Calculated properties

LDA gives monoclinic MgCd$_2$O$_3$ (space group Cm) a Cd–neighbour distance averaged over the 4 closest atoms of 2.164 Å.
LDA gives monoclinic Cd$_2$Hg$_3$ZnTe$_6$ (space group Cm) a Cd–neighbour distance averaged over the 4 closest atoms of 2.773 Å.
PBEsol predicts that monoclinic K$_2$Cd$_2$O$_3$ (space group P2$_1$/c) has a Cd–neighbour distance averaged over the 4 closest atoms of 2.203 Å.
PBEsol predicts that CdHgS2 (space group Cm) has a Cd–neighbour distance averaged over the 4 closest atoms of 2.527 Å and a Hg–neighbour distance averaged over the 4 closest atoms of 2.547 Å.
PBEsol gives monoclinic MgCd$_5$O$_6$ (space group C2) a Cd–neighbour distance averaged over the 4 closest atoms of 2.197 Å.
PBEsol predicts that monoclinic Cd$_2$ZnTe$_3$ (space group Cc) has a Cd–neighbour distance averaged over the 4 closest atoms of 2.805 Å.
PBE gives orthorhombic Cu$_4$MnCdSn$_2$S$_8$ (space group Amm2) a Cd–neighbour distance averaged over the 4 closest atoms of 2.549 Å.
PBEsol gives monoclinic Mg$_3$CdZn$_2$S$_6$ (space group C2) a Cd–neighbour distance averaged over the 4 closest atoms of 2.514 Å and a Mg–neighbour distance averaged over the 4 closest atoms of 2.434 Å.
PBE gives orthorhombic ordered Mg$_{0.25}$Cd$_{0.25}$Zn$_{0.5}$O (space group Amm2) a Cd–neighbour distance averaged over the 4 closest atoms of 2.201 Å.